PBEsol+DMFT gives the point defect $\mathrm{Pd_{Ge}}$ (site 2 of 2) in 4H-Ge (1 in 32) a largest paramagnetic-state d-shell local moment at long times of 0.011 μ_B and a maximum instantaneous local moment of a d shell of 0.658 μ_B.
OFR2 predicts that trigonal ordered Hf$_{0.375}$Zr$_{0.5}$Ti$_{0.125}$N (P3m1, No. 156) (remark: doubtful: it includes the strain energy of another functional's geometry) has a ΔH$_f$ of -1.93 eV atom⁻¹.